orthorhombic BeScB3O7 (#20); HSE; formation energy per atom: -2.82 eV atom⁻¹
trigonal Y2O2Se (#164); r²SCAN; formation energy per atom: -3.42 eV atom⁻¹